DFT results

Compound & Symmetry & measured & Functional & Bulk modulus [GPa] \\
\hline
tetragonal AlBAs$_{2}$ & No. 115 & - & r²SCAN & 98 \\
rhombohedral ordered MgGe$_{0.5}$Si$_{0.5}$O$_{3}$ & No. 146 & - & MACE-MPA-0 (machine-learned potential) & 176 \\
cubic SrSnO$_{3}$ & - & - & MACE-MPA-0 (machine-learned potential) & 140 \\
monoclinic ScLaO$_{3}$ & No. 15 & - & MACE-MPA-0 (machine-learned potential) & 140 \\
tetragonal ordered Hf$_{0.2}$Zr$_{0.8}$N & No. 87 & - & MACE-MPA-0 (machine-learned potential) & 256 \\
tetragonal In$_{2}$AlPAs$_{2}$ & No. 119 & - & PET-MAD-S 1.6 (machine-learned potential) & 64 \\
trigonal YAlN$_{2}$ & No. 156 & - & PET-OMat-S+D3(BJ) (machine-learned potential) & 135 \\
tetragonal MnFeCo$_{2}$ & No. 123 & - & MEAM (force field) & 194 \\
HfTi2NbO8 & Cmmm & - & CHGNet 0.3.0 (machine-learned potential) & 181 \\
rock-salt YS & Fm-3m & bulk modulus 96.95 GPa & optB88-vdW & 96 \\
rhombohedral ordered AlAs$_{0.5}$Sb$_{0.5}$ & No. 160 & - & GGA-PBE & 56 \\
rhombohedral K$_{4}$ZnAs$_{2}$ & No. 166 & - & GGA-PBEsol & 17 \\
monoclinic Cu$_{3}$ZnSSe$_{3}$ & No. 6 & - & PET-OMat-S (machine-learned potential) & 67 \\
rhombohedral ordered Sn$_{0.5}$Ge$_{0.25}$Si$_{0.25}$ & No. 160 & - & PET-OMAD-S (machine-learned potential) & 53 \\
orthorhombic Ti$_{2}$NbAl$_{5}$ & No. 25 & - & PET-OMat-S (machine-learned potential) & 116 \\
ZrMoN2 & R-3m & - & PET-OMat-S (machine-learned potential) & 287 \\